AlAgGeSe$_{3}$S (space group P1, no. 1) was studied in HSE, where its energy of mixing from AgAlGeSe4 and AgAlGeS4 in the I-4 structure equals 3.059 meV/atom.